Calculated properties

CdAl4SbAs2PSe (Pm) by PET-OMAD-S (machine-learned potential) -> volume 24 Å³/atom
Mg<sub>2</sub>O<sub>4</sub>Pd (Imma) by HSE06 -> computed widest gap near the Fermi level 2.463 eV, computed gap between filled and empty levels 2.463 eV
CaGeMg (001) (Pnma), d<sub>slab</sub> = 8.3 Å by r²SCAN -> surface energy 0.9 J/m2
AgBi<sub>2</sub>CuIn<sub>2</sub> (110) (F222), d<sub>slab</sub> = 7.2 Å by LDA -> work function 4.4 eV
NbSnY (P4/nmm) by PBEsol -> density of states within about 0.4 eV of the Fermi level 0.831 states/eV per atom
pyrite-type GeN2 (Pa-3), (001) surface, 11.7 Å film by HISS -> ionization energy 5.9 eV
YIn2SnSe4 (P2/m) by HISS -> density of states within about 0.4 eV of the Fermi level 0.247 states/eV per atom
MgCuAgZn6 (Cm) by MS-PBEl -> density of states within about 0.4 eV of the Fermi level 0.265 states/eV per atom
InSnI3 (C2/m), (110) surface, 12.9 Å film by PBEsol -> electron affinity 3.8 eV
AlCa<sub>6</sub>Ga<sub>2</sub>Ir<sub>6</sub> (Immm) by MS1 -> density of states within about 0.4 eV of the Fermi level 0.481 states/eV per atom
WRu2Si (P4/mmm) by HSE06 (remark: doubtful: it includes the strain energy of another functional's geometry) -> energy of formation -0.5 eV/atom
Se<sub>3</sub>TaTeW (Imm2) by HSE03 -> density of states within about 0.4 eV of the Fermi level 0.378 states/eV per atom
Au2CuAgS8 (P2) by PET-OMat-S (machine-learned potential) -> energy of formation 0.0 eV/atom
AuHLaP (P3m1) by PET-OMat-S+D3(BJ) (machine-learned potential) -> volume 17 Å³/atom
GaInNi<sub>4</sub>Zr<sub>2</sub> (10-10) (P-3m1), d<sub>slab</sub> = 3.6 Å by HSE06 -> computed band gap 0.0 eV
AuBa<sub>2</sub>N<sub>2</sub> (C2/c) by PBEsol (remark: without LO-TO splitting) -> top optical phonon 1311 cm-1
Fe<sub>13</sub>Ge<sub>3</sub> (Pm-3m), As incorporated on the Ge sublattice (AsGe), 1 out of 6 by PBEsol -> density of states within about 0.4 eV of the Fermi level 0.959 states/eV per atom, spin polarisation near the Fermi level 1.75 %, largest spin moment on one atom 2.500 μB
AgAlSe<sub>4</sub>Zn<sub>2</sub> (100) (I-42m), d<sub>slab</sub> = 5.8 Å by HISS -> electron affinity 4.0 eV
Co<sub>3</sub>GeY<sub>2</sub> (10-10) (P6<sub>3</sub>/mmc), d<sub>slab</sub> = 9.0 Å by HSE12s -> density of states within about 0.2 eV of the Fermi level 0.308 states/eV per atom, spin polarisation near the Fermi level 35.92 %
BiS<sub>7</sub>Ta<sub>4</sub> (R-3m), well-separated dopants by r²SCAN -> density of states within about 0.4 eV of the Fermi level 0.481 states/eV per atom
KCl2 (C2/m) by r²SCAN -> volume 32 Å³/atom
Al<sub>2</sub>SeTeZr<sub>2</sub> (P4mm) by PBEsol -> volume 21 Å³/atom
SrAg5Se4 (Immm), (100) surface, 6.3 Å film by PBEsol -> work function 4.3 eV
ordered Zr<sub>0.5</sub>Ti<sub>0.5</sub>Fe (P4/mmm), neutral vacant Zr site (VZr), supercell size: 32 atoms by r²SCAN (remark: doubtful: the result may have an error that comes from the set-up or the analysis) -> mean outward shift of the defect site's first shell of neighbours -0.032 Å